| Crystal | Symmetry | Case | Method | Remark | Result |
|---|---|---|---|---|---|
| Cu1 F6 Sb1 | P-31c, #163 | cadmium-on-copper substitution, 1 in 6 | r2SCAN meta-GGA | - | D(E) averaged from about 0.4 eV below to about 0.4 eV above E_F 0.151 states/eV per atom |
| Mg1 Sn2 | P-62m, #189 | - | DFT (PBEsol) | doubtful | cell parameter along the c axis 5.188 Å |
| As1 K5 Li1 Sb1 | R3m, #160 | - | BEEF-vdW | - | enthalpy of formation -0.41 eV/atom |
| SrYIr4 | F-43m | Lu substituting for Y, 1 in 4 | HSE06 hybrid DFT | - | D(E) averaged from about 0.4 eV below to about 0.4 eV above E_F 0.569 states/eV per atom |
| Mn1 Ru1 Sc1 Si2 | I-4m2, #119 | - | DFT (PBEsol) | - | magnetic moment per atom 0.53 μB/atom |
| Au1 Ba1 Ge1 | P-6m2, #187 | - | r²SCAN+SOC | - | D(E) averaged from about 0.2 eV below to about 0.2 eV above E_F 0.794 states/eV per atom; avg. Fermi velocity v_F 3.694 10⁵ m/s |
| IrCo2Cu2Al5 | C2/m | (010) surface, 8.0 Å film | r2SCAN meta-GGA | - | work function 4.70 eV |
| Cd2 S3 Se2 Zn3 | Immm, #71 | - | MS-B86bl | doubtful: it includes the strain energy of another functional's geometry | formation energy referenced to the Immm phases of Cd5S3Se2 and Zn5S3Se2 35.36 meV per atom |